Pt3Pb2Se2 (space group Cmcm) by r²SCAN => E_f -0.4 eV per atom
Sr-Sc-Pt-Ga compound SrScPt2Ga (space group I-4m2, No. 119) by r²SCAN => average atomic basin volume of strontium from Bader analysis 18.4 Å³, average atomic basin volume of scandium from Bader analysis 11.3 Å³, average atomic basin volume of platinum from Bader analysis 29.4 Å³, average atomic basin volume of gallium from Bader analysis 17.7 Å³
Cr-Rh-Ir compound Cr5RhIr6 (space group Immm, No. 71) by r²SCAN => ⟨q_Bader⟩(Cr) 0.98 e, ⟨q_Bader⟩(Rh) -0.14 e, ⟨q_Bader⟩(Ir) -0.79 e
Sc-Co-Ni compound Sc3Co2Ni (space group P4/mmm, No. 123) by r²SCAN => density of electronic states at ε_F 0.36 per eV per atom
Pd-Pt-Zn compound Pd2Pt3Zn4 (space group P-3m1, No. 164) by r²SCAN => bulk resistivity times mean free path along the axis where the product is largest 18.6 ×10⁻¹⁶ Ω m²
cesium rubidium mercury fluoride CsRbHgF6 (space group P3m1, No. 156) by r²SCAN => electron band mass 13.00 m0
barium bismuth nitride Ba3BiN2 (space group Cmcm, No. 63) by r²SCAN+rVV10 => shortest N–N bond length 1.32 angstrom, shortest Ba–N distance 2.60 angstrom, shortest Ba–Bi distance 3.91 angstrom
calcium silver phosphide Ca6Ag16P (space group Im-3m, No. 229) by r²SCAN => average atomic basin volume of calcium from Bader analysis 14.7 Å³, average atomic basin volume of silver from Bader analysis 22.9 Å³, average atomic basin volume of phosphorus from Bader analysis 38.9 Å³
nickel palladium telluride NiPdTe3 (space group Cmc21, No. 36) by r²SCAN => small-sphere absorption in water over the 400–700 nm range 21 μm²/μm³, small-sphere absorption in water over the 700–1350 nm range 4.9 μm²/μm³
Sr-Ga-Bi compound SrGa2Bi (space group P21/m, No. 11) by r²SCAN+rVV10 => ⟨q_Bader⟩(Sr) 1.37 e, ⟨q_Bader⟩(Ga) -0.31 e, ⟨q_Bader⟩(Bi) -0.76 e
TlPbSbBr6 (space group P-31c, No. 163) by r²SCAN+rVV10 => average atomic basin volume of thallium from Bader analysis 32.9 Å³, average atomic basin volume of lead from Bader analysis 25.6 Å³, average atomic basin volume of antimony from Bader analysis 20.5 Å³, average atomic basin volume of bromine from Bader analysis 41.0 Å³
C16H16 (space group P21/c, No. 14) by r²SCAN+rVV10 shifted to the HSE06 gap => n (λ = 589 nm, E at 43° to a) 1.61, n at 589 nm along the indicatrix axis 39° from the crystallographic c axis 2.04, refractive index along the b axis at 589 nm 2.10
GdHSe (space group P-6m2, No. 187), 155Gd Mössbauer parameters by r²SCAN => Gd Mössbauer isomer shift with respect to a source in SmPd3 0.60 mm/s, e²qQ for Gd 2.94 mm/s, main component V_zz of the EFG tensor at Gd 6.67 ×10²¹ V/m², EFG asymmetry (Gd) 0.02
cobalt tin fluoride CoSnF4 (space group C2, No. 5) by r²SCAN+U shifted to the HSE06 gap => principal refractive index at 589 nm (axis close to the bc-plane normal) 1.73, n at 589 nm along the indicatrix axis 3° from the crystallographic c axis 1.78, refractive index along the b axis at 589 nm 1.87
Ca2ScTaO6 (space group P21/c) by HSE06 => calculated band gap 5.5 eV
Sc4BiSb2Se (space group P2/m, No. 10) by r²SCAN => shortest Sc–Se distance 2.87 angstrom, shortest Sc–Sb distance 2.88 angstrom, shortest Sc–Bi distance 2.94 angstrom
chromium manganese iridium nitride Cr2MnIrN (space group Pmm2, No. 25) by r²SCAN => modulus of the nitrogen nuclear quadrupole coupling e²Qq/h 0.715 MHz, maximum nitrogen nuclear quadrupole resonance (NQR) frequency 0.701 MHz
Na2Cd3(P2O7)2 (space group P-1) by r²SCAN => shortest P–O distance 1.50 angstrom, shortest Cd–O distance 2.27 angstrom, shortest Na–O distance 2.30 angstrom
Co-Zn compound Co2Zn11 (space group I-43m, No. 217) by r²SCAN => density of electronic states at ε_F 0.26 per eV per atom
magnesium iron oxide MgFe11O18 (space group P1, No. 1) by r²SCAN+U => number of electrons in occupied 3d states per Fe atom 5.7, occupied Fe 3d band centre relative to the VBM -5.62 eV, number of electrons in occupied 2p states per O atom 5.2, occupied O 2p band centre relative to the VBM -2.98 eV
KPuF4 (space group P4/mmm) by r²SCAN => V/N 17 A^3/atom
yttrium ruthenium silicide YRuSi2 (space group P21/m, No. 11) by r²SCAN => real part of the dielectric constant at a wavelength of 633 nm 5.0, Im(ε) at 633 nm 13
Y2Ag3 (space group Fdd2) by r²SCAN => number of electrons in occupied 4d states per Y atom 2.1, occupied Y 4d band centre relative to E_F -1.89 eV, number of electrons in occupied 4d states per Ag atom 9.8, occupied Ag 4d band centre relative to E_F -5.23 eV
Cs2NaVCl6 (space group Fm-3m) by r²SCAN+U+rVV10 => ratio of bulk modulus to shear modulus 1.67, speed of sound (longitudinal) 3.80 km/s, transverse elastic wave velocity v_t 2.19 km/s, average sound velocity 2.43 km/s, Θ_D 241 K, κ_min 0.51 W/mK